Computed values

## TaSi2C3 [I-4m2]
MS-PBEl results
D(E) averaged from about 0.4 eV below to about 0.4 eV above EF: 0.366 states/eV per atom

## rutile vanadium dioxide [P42/mnm], point defect Ir(V), substituted fraction x = 1/8
HSEsol results
remark: doubtful: the cell isn't fully relaxed
D(E) averaged from about 0.4 eV below to about 0.4 eV above EF: 0.026 states/eV per atom
spin polarisation of the electronic states near the Fermi level: 91.68 %
total spin magnetic moment of the cell: 6 μ_B
largest atomic spin magnetic moment: 1.190 μ_B

## Ta2NbMoSe8 [P-6m2], In substituting for Nb, 1 in 4
r2SCAN+D3(BJ) results
remark: doubtful: the cells may differ in a second way, such as a distortion that only some of them made, so their differences needn't come from the stated change
D(E) averaged from about 0.4 eV below to about 0.4 eV above EF: 0.424 states/eV per atom

## Nb6WPt [I4/mmm], neutral Nb vacancy (14-fold site), 32-atom cell
r2SCAN+SOC results
D(E) averaged from about 0.4 eV below to about 0.4 eV above EF: 0.850 states/eV per atom

## Ni4AuSn [C2/m]
BEEF-vdW results
D(E) averaged from about 0.4 eV below to about 0.4 eV above EF: 1.197 states/eV per atom

## trigonal Ti2Pt2Se5Te3 [P3m1]
r2SCAN+D3(BJ) results
D(E) averaged from about 0.4 eV below to about 0.4 eV above EF: 0.446 states/eV per atom
spin polarisation of the electronic states near the Fermi level: 16.63 %
largest atomic spin magnetic moment: 0.219 μ_B

## orthorhombic VCr2AlB4 [Pmmm]
hybrid DFT (HSE06) results
D(E) averaged from about 0.4 eV below to about 0.4 eV above EF: 0.246 states/eV per atom

## Pt2Pd13 [P-1], neutral Pd vacancy (site 1 of 7), 30-atom cell
DFT (PBEsol) results
D(E) averaged from about 0.4 eV below to about 0.4 eV above EF: 1.657 states/eV per atom

## awaruite (Ni3Fe), point defect Zr(Fe), substituted fraction x = 1/8
hybrid DFT (HSE06) results
D(E) averaged from about 0.4 eV below to about 0.4 eV above EF: 0.223 states/eV per atom
spin polarisation of the electronic states near the Fermi level: -8.08 %
total spin magnetic moment of the cell: 39.2 μ_B
largest atomic spin magnetic moment: 3.559 μ_B

## Mo3Si5C8 [R3m], P substituting for Si (site 4 of 5), 20% P
TPSS results
D(E) averaged from about 0.4 eV below to about 0.4 eV above EF: 0.434 states/eV per atom

## cubic Ti4Ni2O [Fd-3m], point defect Mn(Ni), substituted fraction x = 1/8
DFT (PBEsol) results
D(E) averaged from about 0.4 eV below to about 0.4 eV above EF: 1.024 states/eV per atom
spin polarisation of the electronic states near the Fermi level: 2.07 %
total spin magnetic moment of the cell: 1.698 μ_B
largest atomic spin magnetic moment: 0.356 μ_B

## monoclinic Sc8Au6InSn [C2/m]
DFT (r2SCAN) results
D(E) averaged from about 0.4 eV below to about 0.4 eV above EF: 0.701 states/eV per atom
alloy formation enthalpy from the R-3m parent compounds Sc4Au3In and Sc4Au3Sn: -0.571 meV atom⁻¹

## Sc3Si5 [P1], neutral Si vacancy (3-fold site), 32-atom cell
hybrid DFT (HSE06) results
D(E) averaged from about 0.4 eV below to about 0.4 eV above EF: 0.313 states/eV per atom

## orthorhombic La2Co4SiGeN2 [Amm2]
DFT-LDA results
D(E) averaged from about 0.4 eV below to about 0.4 eV above EF: 0.895 states/eV per atom
spin polarisation of the electronic states near the Fermi level: -1.87 %
largest atomic spin magnetic moment: 0.435 μ_B

## tetragonal NbRhNi8Al2 [P4/mmm], point defect Pt(Rh), substituted fraction x = 1/4
LDA (VWN) results
D(E) averaged from about 0.4 eV below to about 0.4 eV above EF: 0.901 states/eV per atom

## La2CuZnSi2 [P-6m2], neutral La vacancy, 24-atom cell
hybrid DFT (HSE06) results
D(E) averaged from about 0.4 eV below to about 0.4 eV above EF: 0.394 states/eV per atom

## monoclinic Y5AgSe3S [Cm]
DFT (PBEsol) results
D(E) averaged from about 0.4 eV below to about 0.4 eV above EF: 0.497 states/eV per atom
alloy formation enthalpy from the C2/m parent compounds Y5AgSe4 and Y5AgS4: 2.813 meV atom⁻¹

## monoclinic Mo2MnV2Co [C2/m]
LDA (VWN) results
D(E) averaged from about 0.4 eV below to about 0.4 eV above EF: 1.295 states/eV per atom

## orthorhombic V2Fe3Pt3 [Pmmm], neutral point defect Va(Fe) (site 3 of 3), 32-atom host supercell
DFT (r2SCAN) results
remark: doubtful
D(E) averaged from about 0.4 eV below to about 0.4 eV above EF: 0.655 states/eV per atom
spin polarisation of the electronic states near the Fermi level: -73.06 %
total spin magnetic moment of the cell: 12.76 μ_B
largest atomic spin magnetic moment: 3.086 μ_B

## cubic In3Se4 [P-43m], point defect Al(In), dopant: Al, 16.7%
mBEEF results
D(E) averaged from about 0.4 eV below to about 0.4 eV above EF: 0.277 states/eV per atom

## hexagonal niobium diselenide [P63/mmc], point defect Re(Nb) (site 1 of 2), substituted fraction x = 1/12
r2SCAN+D3(BJ) results
remark: doubtful: a reported test of magnetic order or of stability may not show what is said of it
D(E) averaged from about 0.4 eV below to about 0.4 eV above EF: 0.550 states/eV per atom

## Sn5Ge5Si2 [Pm], Al substituting for Ge (next to 2 Ge and 2 Sn), 1 in 10
hybrid DFT (HSE06) results
D(E) averaged from about 0.4 eV below to about 0.4 eV above EF: 0.144 states/eV per atom

## delta′-dititanium nitride, point defect In(Ti), substituted fraction x = 1/20
BEEF-vdW results
D(E) averaged from about 0.4 eV below to about 0.4 eV above EF: 0.568 states/eV per atom

## orthorhombic Ba2CuGa7 [Cmm2], point defect Si(Ga) (site 1 of 5), substituted fraction x = 1/21
BEEF-vdW results
remark: doubtful
D(E) averaged from about 0.4 eV below to about 0.4 eV above EF: 0.343 states/eV per atom

## WAs₂ [C2/m, #12], Br substitutional on As (6-fold site), 8.33% Br substitution
DFT (r2SCAN) results
D(E) averaged from about 0.4 eV below to about 0.4 eV above EF: 0.449 states/eV per atom

## AgCu7 [Cmmm]
r2SCAN+SOC results
D(E) averaged from about 0.4 eV below to about 0.4 eV above EF: 0.281 states/eV per atom

## tetragonal Ti2IrSi2 [P4/mbm], point defect Co(Ir), substituted fraction x = 1/8
hybrid DFT (HSE06) results
D(E) averaged from about 0.4 eV below to about 0.4 eV above EF: 0.288 states/eV per atom

## tetragonal Ca2Zn3Ga4Si [P-4m2]
r2SCAN+SOC results
D(E) averaged from about 0.4 eV below to about 0.4 eV above EF: 0.229 states/eV per atom

## orthorhombic Al4NPAs2 [Pmm2], point defect S(N), substituted fraction x = 1/4
hybrid DFT (HSE06) results
D(E) averaged from about 0.4 eV below to about 0.4 eV above EF: 0.081 states/eV per atom

## monoclinic Ba8AuN2 [C2/m], point defect Sr(Ba) (6-fold site), dopant: Sr, 6.25%
HSEsol results
D(E) averaged from about 0.4 eV below to about 0.4 eV above EF: 0.692 states/eV per atom

## tetragonal YPt6Ga [P4/mmm], point defect Pd(Pt) (next to 2 Ga, 8 Pt and 2 Y), substituted fraction x = 1/24
r2SCAN+SOC results
D(E) averaged from about 0.4 eV below to about 0.4 eV above EF: 0.590 states/eV per atom

## Fe3O4 [I41/amd], Ir substituting for Fe (6-fold site), 1 in 12
DFT (r2SCAN) results
D(E) averaged from about 0.4 eV below to about 0.4 eV above EF: 0.451 states/eV per atom
spin polarisation of the electronic states near the Fermi level: -98.75 %
total spin magnetic moment of the cell: 51 μ_B
largest atomic spin magnetic moment: 3.936 μ_B